| Crystal | Space group | Method | Remark | Energy of formation [eV per atom] | experiment |
|---|---|---|---|---|---|
| InAuCa$_{6}$ | No. 12 | PBE | - | -0.3 | - |
| NbLi$_{2}$AsO$_{6}$ | No. 146 | PW91 | doubtful: it includes the strain energy of another functional's geometry | -2.0 | - |
| ordered CdSe$_{0.4}$Te$_{0.6}$ | No. 8 | PBE | - | -0.5 | - |
| AlTa | No. 166 | LDA | - | -0.1 | AlTa (phase not stated): formation enthalpy -19.2 kcal/mol (298 K) |